[harmonic transition-state theory on optB88-vdW//rev-vdW-DF2] hydrogen transfer from adsorbed CH3C(CH)N to the Si-terminated (10-11) surface of hexagonal MoSi2 to form adsorbed CH2C(CH)N (remark: the same calculation in rev-vdW-DF2 missed its lab check on barriers): log10 of the forward rate constant in s⁻¹ (200 °C) = 3.6, log10 of the forward rate constant in s⁻¹ (300 °C) = 5.2, log10 of the forward rate constant in s⁻¹ (400 °C) = 6.3, log10 of the backward rate constant in s⁻¹ (300 °C, per site at unit coverages) = 6.8
[r²SCAN+rVV10] Si44O66 model of amorphous SiOₓ with x = 1.5, reaction Si-Si + H2O → Si-OH + H-Si of one molecule with one Si-Si bond, at one 2.41 Å bond picked for a low transition state, with the attacked Si bonded to 2 O and 2 Si, and the leaving Si to 4 Si at angles of 97°, 118° and 121° to the bond (remark: not checked against measurements; the glass is a bond-switching model): energy of the molecule beside the bond before it reacts (relative to the free gas and the empty glass) = -0.10 eV
[ωB97X-D3(BJ)] gas-phase activation of CH3CH2I by Ir(acac)(CO) to give the oxidative-addition product Ir(C2H5)(acac)I(CO), acac: acetylacetonate: activation entropy at 298 K and 1 bar (from separated reactants, singlet path) = -180.8 J/(mol K), zero-point contribution to the activation enthalpy (from separated reactants, singlet path) = -1.1 kJ/mol
[transition-state theory on r²SCAN+rVV10] amorphous SiO2 with 4.1 OH per nm², reaction O-[C4H12NSi]* + HfI4 → O-HfI3* + [C4H12NSi]I at a full inhibitor layer of bis(dimethylamino)dimethylsilane (bound by SiMe2(NMe2)2 + H* → SiC4H12N* + C2H7N; 2.1 per nm²), 1.45 nm² cell, gas at 10 Pa (remark: not checked against measurements; one patch of a glass that a learned potential made; the slab has a lower form; with estimated vibrations): log10 of the net rate per site in s⁻¹, ignoring competing reactions (150 °C) = -14.3, log10 of the net rate per site in s⁻¹, ignoring competing reactions (250 °C) = -11.9, log10 of the net rate per site in s⁻¹, ignoring competing reactions (350 °C) = -10.3